Task: estimate the r²SCAN+rVV10 result for ZrAsSe (Immm).
Answer: shear elastic modulus 70 GPa and modulus of elasticity in tension 172 GPa

Q: What does r²SCAN give for CuZnGaSe3 (Cm)?
A: The volumetric mass density is 5.44 g/cm3, the decomposition energy (negative if stable) is 15 meV per atom and the energy of cohesion is 3.28 eV per atom.